Formula & System & Theory & Remark & Change in the ferromagnetic slab's spin moment on coating [μB per molecule] \\
\hline
pristine (0001) facet of Co & ordered monolayer of the sulfonic acid C8H18O3S (R-SO3H → RSO3* + ½ H2, R = octyl), coverage 3.17 molecules nm⁻², 1 per surface cell & BEEF-vdW on rev-vdW-DF2 geometries & not checked against measurements; uncertain by about 0.2 μB & 0.1 \\